Computed values

Ca$_4$Mn$_3$O$_{15}$B$_3$C (P6$_3$) / Boltzmann equation in r2SCAN+U (remark: without scattering by spins) / average κ$_{lat}$ (r2SCAN+U, 300 K, grain size 50 nm) 1.9 W m⁻¹ K⁻¹